Computed values

Al3B2As5 (Imm2), on the lattice of Ga3B2As5 by r²SCAN -> calculated lowest direct band-gap energy E_dir 1.106 eV